First-principles data

compound  space group  case  functional  average volume per atom [Å³ per atom]
hexagonal W₃ZrS₈  #187  -  PBE+D3(BJ)  18.3
CdHgSSe  R3m  -  PET-OMat-S (machine-learned potential)  28.4
VTaCSi  R3m  -1% uniaxial strain along [0001]  DFT-LDA  12.4
rhombohedral ordered Sn₀.₅Ge₀.₅S₀.₅Te₀.₅  #160  -  PET-OMat-S (machine-learned potential)  27.2
tetragonal HgBa₂Ca₂Cu₃O₈  #123  under uniaxial strain of +2.4% in the [100] direction  GGA-PBEsol  14.7
orthorhombic PbSnF₄  #20  (010)-plane biaxial strain: +1%  GGA-PBEsol  17.9
hexagonal La₂AlAs₃  #187  -  GGA-PBEsol  25.4
InGa2AlSe6  R3  -1% uniaxial strain along [0001]  GGA-PBEsol  21.9
InGa2P2Sb  P3m1  -  PET-MAD-S 1.6 (machine-learned potential)  24.6
hexagonal WMo₂C₃  #187  at 3 GPa  GGA-PBEsol  10.1
monoclinic Co₂PtNiSi₄  #6  under uniaxial strain of -2.4% in the [010] direction  r²SCAN  12.4
monoclinic GaScO₃  #8  -  SevenNet-0+D3(BJ) (machine-learned potential)  11.4